| crystal | space group | method | result |
|---|---|---|---|
| ZrFe2Si2 | I4/mmm | r2SCAN | field gradient Vzz (Zr) 1.02 ×10²¹ V/m²; field gradient's asymmetry (Zr) 0.00; quadrupole coupling size (Zr) 4.33 MHz; highest NQR line (Zr) 1.30 MHz; field gradient Vzz (Fe) 1.48 ×10²¹ V/m²; field gradient's asymmetry (Fe) 0.00 |
| Ba7Bi3N2 | Cmmm | r2SCAN+rVV10 | magnetic moment 0.0 μB per atom |